Calculated properties

formula	system	theory	remark	result
Rh(acac)(CO)₂* → Rh(CH₃C(O)CHC(CH₂)O)(CO)₂* + H* on Rh(211) with 5.6 preadsorbed CH₃ per nm²	1.78 nm² cell, acac: acetylacetonate	RPBE//rev-vdW-DF2	the reactant is unbound in this method, so this means little	reaction barrier measured from the adsorbed reactant 0.61 eV
a-HfO₂-coated a-SiO₂	O atom (bonded to 1 Si at 1.63 Å and 2 Hf at 2.15 to 2.17 Å; 4.7 Å from the defect's centre; 0.2 Å into the amorphous SiO2 from the interface) at an O vacancy with added 2 F (charge 0; 0.8 Å into the amorphous HfO2 from the interface) in a stack	PBEsol ΔSCF on HSE06 geometries	atoms' shifts narrowly missed their lab check; one small model of the interface; includes a wider rearrangement of the stack; includes this model's interface dipole	core-level shift (CLS) of O 1s from its mean binding energy inside the pristine (defect-free) amorphous HfO₂ 0.99 eV; oxygen 1s chemical shift excluding final-state screening, referred to the average photoemission line inside the amorphous HfO₂ film without the defect 0.30 eV; final-state shift ΔE_FS(O 1s) vs. the mean line inside a-HfO₂ without the defect 0.69 eV
substitutional Cl on the O site in amorphous Ga-Zn-O (Ga:Zn = 5:1)	at the oxygen site whose three bonds to gallium measured 1.85, 1.85 and 1.89 Å before defect formation	HSE06 (relaxed in HSE06)	a learned potential made the glass; not checked against measurements; one site in one model; a lower form of another sort isn't counted	incorporation energy of ½Cl₂ into the O vacancy (initial charge 0, final charge +1, Fermi energy at the CBM, negative if exothermic) 0.07 eV; incorporation energy of ½Cl₂ into the O vacancy (initial charge +2, final charge +1, Fermi energy at the CBM, negative if exothermic) -0.31 eV
reaction HMe-amd* → Me-amd* + H* on Co(0001)	HMe-amd: N,N'-dimethylacetamidine, Me-amd: N,N'-dimethylacetamidinate	harmonic transition-state theory on optB88-vdW//rev-vdW-DF2	the same calculation in rev-vdW-DF2 missed its lab check on barriers	log10 k_f(200 °C) in s⁻¹ 10.1; log10 k_f(300 °C) in s⁻¹ 10.8; log10 k_f(400 °C) in s⁻¹ 11.3; lg(k_rev/s⁻¹) at 300 °C, site-normalised, unit coverages 5.1; log10 γ at 300 °C, γ = reaction probability per gas-surface collision 0.0
Mo(110) covered by half a monolayer of O in 3-fold hollow sites with (2×1) periodicity	band of the antisymmetric Mo-O stretch of O bonded to three Mo and Si (the higher in wavenumber of 2 such; one mode per cell) at the reacting site after the step SiMe3(NMe2) → SiMe3* + NMe2*, cell area 1.1 nm²	rev-vdW-DF2	such values missed their lab check in r2SCAN+rVV10; the product may have lower forms	harmonic normal-mode frequency 438 cm^-1
amorphous mixed oxide of indium, gallium and zinc in the atomic proportions 2:1:2	O atom (bonded to 3 In and 1 Zn; 2.88 Å from the defect) at an O vacancy holding one H (charge -1; as H on metal; the missing O was bonded to 3 In and 1 Ga; nearest metals Ga at 1.8 Å, In at 2.2 Å, In at 2.4 Å, In at 2.5 Å and Ga at 3.4 Å)	HSE06 on r2SCAN geometries	such values missed their lab check; a learned potential made the glass; it may ionize in a larger cell; metals trap two of the electrons, and in HSE06 such forms are almost never as stable as charge +1	¹⁷O C_Q 3.40 MHz
reaction Al(N(CH₃)₂)3* → Al(N(CH₃)₂)2* + N(CH₃)₂* on Al/Ni-terminated NiAl(110) precovered with 6.1 Cl per nm²	surface cell area 1.64 nm²	harmonic transition-state theory on r2SCAN+rVV10//rev-vdW-DF2	the same calculation in rev-vdW-DF2 missed its lab check on clean surfaces' barriers; the layer rearranges into a higher form than its reference, and a lower one may exist; the search may have missed a lower arrangement of the layer; may be too fast, as any rise to the separated fragments isn't counted	log10 k_f(200 °C) in s⁻¹ 3.6; log10 k_f(300 °C) in s⁻¹ 5.5; log10 k_f(400 °C) in s⁻¹ 6.8; log10 of the reactive sticking probability at 300 °C, assuming no blocking by the layer 0.0
extra In atom in densified amorphous SiO₂	charge state q = 0, lowest-energy site per supercell, averaged over supercells	r2SCAN+rVV10 on r2SCAN geometries	not checked against measurements; the glass is a bond-switching model	solution energy with respect to elemental bulk In 2.31 eV; solution energy (atomic In reference) -0.34 eV